Calculated properties

formula	symmetry	functional	remark	ΔE_f [eV/atom]	measured
NiAs-type VP	P63/mmc	DFT-r2SCAN	doubtful: a missing or small moment may come from starting with too little spin, or none	-0.89	formation enthalpy -255.2 kJ/mol (298 K, relative to red phosphorus)
In2Ni8Se	P4/mmm	PET-OMat-S (machine-learned potential)	-	-0.07	-
TaWSb2	P-6m2	rSCAN	-	0.39	-
Mg2AgOH3	P4/mmm	RPBE	doubtful: it includes the strain energy of another functional's geometry	-0.44	-
Hg3SeTe2	Imm2	DFT-PBE	-	-0.17	-
ordered Zr0.5Ti0.5N	P-6m2	DFT-PBE	-	-1.62	-
Ni3PtGe2Si2	Pm	DFT (LDA)	doubtful: it includes the strain energy of another functional's geometry	-0.46	-
Nb2TiCN2	I4mm	vdW-DF-cx	doubtful: it includes the strain energy of another functional's geometry	-1.43	-
cubic GeTe	-	rVV10	-	-0.10	GeTe (R3m): formation enthalpy -7.8 kcal/mol, or -0.169 eV/atom (298 K)
Pd3NiGe4	Pm	DFT-PBEsol	-	-0.47	-
NiCoHfSi2	I-4m2	DFT-PBEsol	-	-0.81	-
Sr3As4	Fdd2	DFT-PBEsol	-	-0.96	-
ordered MgS0.6Te0.4	R3m	PBEsol+D3	doubtful: it includes the strain energy of another functional's geometry	-1.16	-
Pb2LaNbO6	Pmm2	MACE-MPA-0 (machine-learned potential)	-	-2.32	-
Zn2PbPAs	P4mm	DFT-PBE	-	-0.03	-
NiCo2RuSi8	C2/m	DFT (LDA)	doubtful: it includes the strain energy of another functional's geometry	-0.51	-
VHfN2	Pmmn	vdW-DF-C09	-	-1.83	-
Bi3Te2O	P-3m1	PBE+rVV10L	doubtful: it includes the strain energy of another functional's geometry	-0.32	-
zincblende BP	F-43m	PET-OMAD-S (machine-learned potential)	-	-0.44	formation enthalpy -27.6 kcal/mol (cubic, 298 K)
ZrGe3O8	Immm	LAK	doubtful: it includes the strain energy of another functional's geometry	-2.26	-
Ge2BiSb3Te8	Cm	MACE-MPA-0 (machine-learned potential)	-	-0.09	-
InSbSTe2	R3m	r2SCAN+rVV10+SOC	-	-0.26	-
ordered Sn0.75Si0.25C	P-43m	optB86b-vdW	-	0.53	-
CoVTa	Amm2	DFT-PBE	-	-0.22	-
HfMgO3	R32	MACE-MPA-0+D3(BJ) (machine-learned potential)	-	-3.40	-
Rh2V3Sr8	P-4m2	DFT-PBE	-	0.53	-
WHfC	P3m1	DFT-PBEsol	-	-0.47	-
Ti2WHfSi4	Pm	revTPSS	doubtful: it includes the strain energy of another functional's geometry	-0.69	-
Ga2Pb2S5	P-3m1	DFT (LDA)	-	-0.58	-
NiSiC	F-43m	DFT-PBE	-	0.85	-
Zr2LaNaO6	Fm-3m	DFT-PBE	doubtful: it includes the strain energy of another functional's geometry	-3.12	-
C5Si3	P3m1	DFT-PBEsol	-	0.44	-